Computed values

[r2SCAN] Y3Ce5N8 (R-3m, rhombohedral): Ce 5d electron count per atom (filled states) = 1.6, centre of gravity of the occupied Ce 5d states with respect to the Fermi energy = -3.02 eV, Ce 4f electron count per atom (filled states) = 1.0, centre of gravity of the occupied Ce 4f states with respect to the Fermi energy = -1.06 eV, Y 4d electron count per atom (filled states) = 1.4, centre of gravity of the occupied Y 4d states with respect to the Fermi energy = -2.85 eV
[r2SCAN] Sc3CSbN (P-3m1, trigonal): Sb 5p electron count per atom (filled states) = 3.6, centre of gravity of the occupied Sb 5p states with respect to the Fermi energy = -3.36 eV, N 2p electron count per atom (filled states) = 4.3, centre of gravity of the occupied N 2p states with respect to the Fermi energy = -4.25 eV